{"formula": "W6IrRh", "sg": "Pm-3, No. 200", "xc": "r²SCAN", "volume [Å³ per atom]": 15.5}
{"formula": "Ga4SeS3", "sg": "C2/m", "case": "C2/m order with 50% unlike pairs", "xc": "evGW0@r2SCAN", "calculated band gap [eV]": 2.66}
{"formula": "C3H6MoN2O6", "sg": "P21/m, No. 11", "case": "at 3 GPa", "xc": "AK13", "remark": "doubtful", "hole mass (harmonic mean over directions) [m_e]": 6.553}
{"formula": "HfO2", "sg": "Pbcn", "case": "+1.5% uniaxial strain along [001], other dimensions held", "xc": "SevenNet-0 (machine-learned potential)", "energy relative to the unstrained cell [meV/atom]": 2.548, "uniaxial stress, positive in tension [GPa]": 4.359}